Simulation summary

| Crystal | Symmetry | Case | Theory | Result |
|---|---|---|---|---|
| Bi1 In1 Pt2 Ti2 | I-42d | (1 1 0) face, 8.8 Å thick layer | DFT (PBEsol) | E_surf 1.6 J/m2 |
| PdGa4Al | I4/mcm | Cd substituting for Al, 12.5% Cd | DFT (PBEsol) | DOS within ~0.4 eV of EF 0.267 states/eV per atom |